DFT results

| Compound | Space group | System | Functional | Remark | Result |
|---|---|---|---|---|---|
| Sn2CSi5 | No. 35 | at 3 GPa | PBE+D3 | - | mean atomic volume 20.0 Å3/atom |
| rock-salt NiO | - | -2.4% biaxial strain in the (001) plane | PBE+U | doubtful | density of states within about 0.2 eV of the Fermi energy 0.339 states/eV per atom; avg. Fermi velocity v_F 3.853 10⁵ m/s |
| W2MoGeSi5 | No. 8 | - | LAK | - | mean atomic volume 13.8 Å3/atom |
| PdPtTe2 | No. 164 | - | DFT-PBE | - | density of states within about 0.2 eV of the Fermi energy 0.546 states/eV per atom; Hill-averaged shear modulus G_H 20.96 GPa; E_VRH 58.87 GPa; single-crystal elastic constant C11 134.9 GPa; single-crystal elastic constant C12 98.87 GPa; single-crystal elastic constant C13 78.79 GPa |